[r2SCAN] monoclinic gallia, C interstitial, total magnetic moment 0 μB for q = 0 and 1 μB for q = -1, metastable configuration at q = 0: configuration coordinate displacement ΔQ for the 0/-1 transition = 7.86 amu^½ Å, largest atom displacement on changing charge state, 0/-1 = 1.33 Å
[r2SCAN] La,Al-codoped t-Hf0.5Zr0.5O2 (P42/nmc) with 3.12% La and 3.12% Al on the cation sublattice and 1.56% of O sites vacant for charge compensation, stress-free, Hf15Zr15LaAlO63 SQS supercell, one configuration (remark: not checked against measurements; the tetragonal cell is distorted, and is tetragonal only on average): theoretical Eg (counting any defect levels) = 4.45 eV
[rev-vdW-DF2] H-transfer step from adsorbed CHCHCHC to the Ru(0001) surface, CHCHCHC* → CCHCHC* + H* (remark: this method missed its lab check): activation barrier relative to the adsorbed reactant = 0.32 eV
[HSE06-D3(BJ) on r²SCAN+rVV10 geometries] antiparallel bilayer of PtS2 on H-MoTe2 midway between AbA BaC and AbA CbA stacking, stacking order: bottom → top, anions: uppercase, in-plane lattices: strained to match (remark: not checked against measurements): potential step (top vacuum minus bottom vacuum) = -169.1 mV